{"compound": "Tl3In3SiS8", "space_group": "Cc, monoclinic", "system": "carriers: holes", "method": "HSE06 with spin-orbit coupling where it matters, at 300 K", "hole density-of-states effective mass (HSE06) [m₀]": 1.26}
{"compound": "BaCu", "space_group": "P63/mmc, hexagonal", "method": "r2SCAN+rVV10", "mass per unit volume [g/cm^3]": 4.79, "cohesive energy [eV/atom]": 3.20, "N(EF) [per eV per atom]": 0.513}
{"compound": "ScHBr2", "space_group": "P63/mmc, hexagonal", "method": "r²SCAN", "mass per unit volume [g/cm^3]": 4.22, "formation energy with respect to competing phases [meV/atom]": 4, "cohesive energy [eV/atom]": 3.77}
{"compound": "Li3Fe5O8", "space_group": "P21/m, monoclinic", "method": "r2SCAN+U", "remark": "the magnetic order is undecided", "magnetic moment per atom [μ_B/atom]": 0.9}
{"compound": "LiRe2Al5", "space_group": "P4/mmm, tetragonal", "system": "face: (0 0 1)", "method": "a learned potential, on slabs that it relaxed and DFT didn't", "area-weighted surface energy of the Wulff shape (MLIP-relaxed slabs, no DFT relaxation) [J/m2]": 1.73, "surface area share of the dominant form in the equilibrium morphology (slabs relaxed by ML potential, not DFT) [%]": 29, "equilibrium morphology flatness from MLFF-optimised slabs without DFT re-optimisation": 1.26, "equilibrium morphology elongation (slabs optimised with an ML potential, not with DFT)": 1, "sphericity of the equilibrium crystal shape from slabs relaxed with a machine-learning potential rather than DFT": 0.93, "area fraction of {001} facets in the Wulff shape (MLIP-relaxed slabs, no DFT relaxation) [%]": 29}
{"compound": "Mg22Ti6O27", "space_group": "P2/m, monoclinic", "method": "HSE06", "calculated Eg [eV]": 1.3}
{"compound": "TiTa4N3", "space_group": "R-3m, rhombohedral", "method": "r²SCAN", "magnetic moment per atom [μ_B/atom]": 0.0}
{"compound": "Rb4NaCuO3", "space_group": "Immm", "method": "r2SCAN+rVV10", "heat of formation [eV/atom]": -1.1}
{"compound": "In7AlP8", "space_group": "F-43m, cubic", "system": "(110) face", "method": "r2SCAN+rVV10", "γ_surf [J/m2]": 0.9}
{"compound": "Ru11TcO47Br", "space_group": "P1", "system": "gap: HSE06, wavelength: 589, thickness: 500", "method": "an independent-particle absorption spectrum (r2SCAN, shifted to HSE06's gap)", "calculated offset of the absorption edge above Eg [eV]": 0.08, "n at 589 nm": 2.47, "double refraction for 589 nm light": 0.025}
{"compound": "BaGe (barium monogermanide)", "space_group": "P212121, orthorhombic", "system": "(101) face", "method": "r²SCAN", "γ_surf [J/m2]": 0.5}
{"compound": "Mg3RuI8", "space_group": "P63mc, hexagonal", "system": "Li-on-Mg substitution", "method": "the study of a defect (r2SCAN+rVV10, against HSE06's band edges)", "formation energy of the defect with the Fermi level at mid-gap, under growth conditions that favour it [eV]": -0.43}